Calculations on CdBiS2I (C2/m) (on the lattice of MgBiS2I) with PET-OMat-S (machine-learned potential) (remark: without LO-TO splitting) yield a highest phonon wavenumber at q = 0 (without LO–TO splitting) of 288 cm-1.
Calculations on W3SiGe5 (#5) (+5.4% shear strain between [001] and [010]) with PET-MAD-S 1.6 (machine-learned potential) (remark: without LO-TO splitting) yield a highest phonon wavenumber at q = 0 (without LO–TO splitting) of 357 cm-1.
Calculations on CrW2CN2 (#5) (at 5 GPa) with r2SCAN meta-GGA (remark: without LO-TO splitting) yield a highest phonon wavenumber at q = 0 (without LO–TO splitting) of 725 cm-1.
Calculations on ordered Sn0.3Ge0.6Si0.1 (#160) with DFT (PBEsol) (remark: without LO-TO splitting) yield a highest phonon wavenumber at q = 0 (without LO–TO splitting) of 365 cm-1.
Calculations on FeRhCoSi (#216) with MACE-MPA-0 (machine-learned potential) (remark: without LO-TO splitting) yield a highest phonon wavenumber at q = 0 (without LO–TO splitting) of 276 cm-1.
With DFT (PBEsol), we obtain for ScAlCO (P63mc) (-1.6% uniaxial strain along [1-100]) (remark: without LO-TO splitting) a highest phonon wavenumber at q = 0 (without LO–TO splitting) of 812 cm-1.
Calculations on CoPdAg2In (#156) (+1.6% biaxial strain in the (0001) plane) with MACE-MPA-0 (machine-learned potential) (remark: without LO-TO splitting) yield a highest phonon wavenumber at q = 0 (without LO–TO splitting) of 178 cm-1.
With DFT (PBEsol), we obtain for Ti2Ru3Sn (#164) (remark: without LO-TO splitting) a highest phonon wavenumber at q = 0 (without LO–TO splitting) of 264 cm-1.
Calculations on ordered Mg0.75Zn0.25Te (#215) with AM05 (remark: without LO-TO splitting) yield a highest phonon wavenumber at q = 0 (without LO–TO splitting) of 269 cm-1.
Calculations on ZrTiGe2O8 (#71) (at 10 GPa) with rigid-ion Morse (force field) (remark: without LO-TO splitting) yield a highest phonon wavenumber at q = 0 (without LO–TO splitting) of 1064 cm-1.
Calculations on EuOH (#166) (-3% biaxial strain in the (0001) plane) with PET-OMat-S (machine-learned potential) (remark: without LO-TO splitting) yield a highest phonon wavenumber at q = 0 (without LO–TO splitting) of 884 cm-1.
With DFT (PBEsol), we obtain for Cd3MoN4 (#31) (remark: without LO-TO splitting) a highest phonon wavenumber at q = 0 (without LO–TO splitting) of 836 cm-1.
With HSE06 hybrid DFT, we obtain for KCu2VO4 (#121) (remark: without LO-TO splitting) a highest phonon wavenumber at q = 0 (without LO–TO splitting) of 804 cm-1.
Calculations on RbBiSTe (#160) with DFT (PBEsol) (remark: without LO-TO splitting) yield a highest phonon wavenumber at q = 0 (without LO–TO splitting) of 205 cm-1.
With BEEF-vdW, we obtain for RbCd4P2As (R-3m) (remark: without LO-TO splitting) a highest phonon wavenumber at q = 0 (without LO–TO splitting) of 252 cm-1.
With r2SCAN meta-GGA, we obtain for Ca2ZnCd3Ga2Al2 (#5) (+0.75% shear strain between [001] and [010]) (remark: without LO-TO splitting) a highest phonon wavenumber at q = 0 (without LO–TO splitting) of 264 cm-1.
With DFT (PBEsol), we obtain for MgBeGe2As4 (#82) (remark: without LO-TO splitting) a highest phonon wavenumber at q = 0 (without LO–TO splitting) of 483 cm-1.
With r2SCAN meta-GGA, we obtain for HfGa2 (#63) (remark: without LO-TO splitting) a highest phonon wavenumber at q = 0 (without LO–TO splitting) of 229 cm-1.
With DFT (PBEsol), we obtain for Nb4Co3Ir (#139) (-4.5% uniaxial strain along [110]) (remark: without LO-TO splitting) a highest phonon wavenumber at q = 0 (without LO–TO splitting) of 283 cm-1.
With DFT (PBEsol), we obtain for RbNaMg2As2 (#99) (remark: without LO-TO splitting) a highest phonon wavenumber at q = 0 (without LO–TO splitting) of 299 cm-1.
Calculations on Rb2CuAuC4 (#47) (at 0.5 GPa) with DFT (PBEsol) (remark: without LO-TO splitting) yield a highest phonon wavenumber at q = 0 (without LO–TO splitting) of 2005 cm-1.
With r2SCAN meta-GGA, we obtain for Sc5Co4Ni (#123) (+2.4% uniaxial strain along [100]) (remark: without LO-TO splitting) a highest phonon wavenumber at q = 0 (without LO–TO splitting) of 304 cm-1.
With r2SCAN meta-GGA, we obtain for HgInPTe (R3m) (+1.5% biaxial strain in the (10-10) plane) (remark: without LO-TO splitting) a highest phonon wavenumber at q = 0 (without LO–TO splitting) of 285 cm-1.
With HSE06 hybrid DFT, we obtain for HfAlSe (#129) (remark: without LO-TO splitting) a highest phonon wavenumber at q = 0 (without LO–TO splitting) of 395 cm-1.